Crystal, Symmetry, Functional, net magnetization [μB/atom]
TaI₄Br, C2/m, r2SCAN+D4, 0.00
BeB₂O₄, Pmn2₁, DFT (PBE), 0.00
cubic CaNbF₆, -, r2SCAN meta-GGA, 0.00
CaCo4O5, Pbcn, r2SCANh, 0.00
InSeCl, P3m1, r2SCAN+rVV10, 0.00
RbBaAlF₆, P6₃mc, r2SCAN meta-GGA, 0.00
CsBaPS₄, Pnma, HSEsol, 0.00
Sb₂SeS₂, C2, r2SCAN+rVV10, 0.00
Zr₂CdZn, Fm3̄m, r2SCAN meta-GGA, 0.00
CuSO₄, C2/c, r2SCANh, 0.00
Tl₂MoCl₆, I4/mmm, r2SCAN+rVV10, 0.00
NbI₂Br, C2/m, r2SCAN+rVV10, 0.00